At the GGA-PBEsol level, the NbTi2C3 (10-10) surface (space group P-3m1, #164) (slab thickness = 13.3 Å) shows an E_vac − EF of 4.00 eV.

At the SevenNet-0 (machine-learned potential) level, a neutral Al vacancy in In3Al2Sb5 (space group Cm) (30-atom cell, from the pure elements) shows a defect formation energy of 1.18 eV.

At the PET-OMat-S (machine-learned potential) level, Pd6SnSb2 (space group P-62m, #189) shows an elastic modulus C44 of 42.47 GPa, a Poisson's ratio (Hill) of 0.373, a longitudinal sound velocity vl (polycrystalline) of 4.101 km/s, a shear sound speed (polycrystalline) of 1.847 km/s and a θD from elastic constants of 238.4 K.

According to MACE-MPA-0 (machine-learned potential), Ta5Mo4Co (space group P4/mmm, #123) has a VRH shear modulus G of 77.75 GPa, an isotropic Young's modulus in the Voigt–Reuss–Hill (VRH) scheme of 211.2 GPa, an elastic modulus C11 of 431.5 GPa, an elastic modulus C12 of 163.9 GPa, an elastic modulus C13 of 153.6 GPa and an elastic modulus C33 of 424.5 GPa.

According to HSE, substitutional copper on the chromium site in Ta2CrC3 (space group P-3m1, #164) (sublattice concentration 1/8) has a substitution energy of 3.62 eV.

At the GGA-PBEsol level, a neutral Cd vacancy (site 3 of 3) in Cd3HgZnS5 (space group P1) (30-atom cell) shows a calculated largest energy gap near the Fermi level of 0.914 eV and a calculated ε(lowest unoccupied) − ε(highest occupied) of 0.000 eV.

According to GGA-PBEsol, a neutral interstitial fluorine atom in N-phase NaNbO3 (40-atom simulation cell) has a total spin moment per cell of 1 Bohr magnetons and a maximum site-projected spin moment of 0.448 Bohr magnetons.

At the r²SCAN level, Cs2NiPdC4N4Br2 (space group I4/mmm, #139) shows an elastic modulus C44 of 2.44 GPa, a maximum site-projected spin moment of 1.596 Bohr magnetons, a mixing enthalpy with respect to I4/mmm CsNiC2N2Br and I4/mmm CsPdC2N2Br of -41.59 meV/atom and a Poisson's ratio (Hill) of 0.342.

At the r²SCAN level, substitutional selenium on the bromine site (site 1 of 2) in Na2CaGeBr6 (space group R3, #146) (sublattice concentration 1/18) shows a total spin moment per cell of 1 Bohr magnetons and a maximum site-projected spin moment of 0.232 Bohr magnetons.

According to HISS, a film, in (0001) orientation, of Ru2Co5 (parent-cubic {111} orientation, thickness of about 14 Å, with replacement of the outermost ruthenium by iron) has a net magnetization of 2.26 Bohr magnetons per atom.

According to rev-vdW-DF2, W4Sn2TeS7Se4 (space group P1) has an average distance d_avg from Te to the 3 nearest atoms of 2.920 Å.

According to optPBE-vdW, the GdRhSi (110) surface (space group Pnma, #62) (slab thickness = 3.7 Å) has a net magnetization of 2.35 Bohr magnetons per atom.

According to HSE, CsRb3Pd2Se4 (space group Cm) has a VRH shear modulus G of 12.93 GPa, an isotropic Young's modulus in the Voigt–Reuss–Hill (VRH) scheme of 33.60 GPa, a mixing enthalpy with respect to Immm Rb2PdSe2 and Immm Cs2PdSe2 of 4.056 meV/atom, a Poisson's ratio (Hill) of 0.299, a longitudinal sound velocity vl (polycrystalline) of 3.011 km/s and a shear sound speed (polycrystalline) of 1.613 km/s.

At the PBEsol+D3(BJ) level, Al2PBi (space group I-42d) shows an enthalpy of formation of -0.13 eV per atom.

According to HSE, the Hf2ZrCo3 (110) surface (space group P4/mmm, #123) (slab thickness = 8.8 Å) (remark: doubtful) has a maximum site-projected spin moment of 1.619 Bohr magnetons.

At the GGA-PBEsol level, Mn2Ag2AlS6 (space group C2/m, #12) (remark: without LO-TO splitting) shows an ω_max(Γ) of 428 cm^-1.

At the r²SCAN level, the Mn3Fe4 (110) surface (space group C2/m, #12) (slab thickness = 3.8 Å) (remark: doubtful: it includes the strain energy of another functional's geometry) shows a surface formation energy of 2.91 J m⁻².

At the r²SCAN level, substitutional sulfur on the phosphorus site (next to 2 Pd and 2 Si) in PdSi2P3 (space group Imm2, #44) (sublattice concentration 1/15) (remark: doubtful: the average over energy may be far from the value at the Fermi level itself, and can even change the other way) shows a density of states within about 0.4 eV of the Fermi energy of 0.160 states/eV per atom.

At the OFR2 level, neutral aluminum on the titanium site (next to 10 Al and 2 Ti) in Ti3Al7 (space group P-1, #2) (30-atom simulation cell) shows a density of states within about 0.4 eV of the Fermi energy of 0.464 states/eV per atom.

At the GGA-PBEsol level, the neutral cobalt vacancy in FeCo2Al8 (space group Immm, #71) (33-atom simulation cell) (remark: not the ground state; doubtful) shows a density of states within about 0.4 eV of the Fermi energy of 0.361 states/eV per atom, a spin polarization around the Fermi energy of -2.70 %, a total spin moment per cell of 1.401 Bohr magnetons and a maximum site-projected spin moment of 0.899 Bohr magnetons.

At the MS2 level, InGa4AlAs5N (space group P3, #143) (remark: doubtful: it includes the strain energy of another functional's geometry) shows a mixing enthalpy with respect to P3 InGa4AlN6 and P3 InGa4AlAs6 of 77.19 meV/atom.

According to GGA-PBEsol, the YbFeGe (010) surface (space group C2/m, #12) (slab thickness = 6.1 Å) (remark: doubtful) has a density of states within about 0.2 eV of the Fermi energy of 1.632 states/eV per atom.

At the r²SCAN level, the (100) surface of Nb6NiCu (space group I4/mmm) (11.6 Å film) shows an E_vac − EF of 4.36 eV.

According to HSE, the Sr3CoC3N3 (0001) surface (space group P63/m, #176) (slab thickness = 5.3 Å) has an EA of 1.66 eV.